Simulation summary

compound & space group & case & functional & calculated band-gap energy [eV] \\
\hline
NaGeCl3 & R3c & under biaxial strain of +0.75% in the (0001) plane & hybrid DFT (HSE06) & 4.82 \\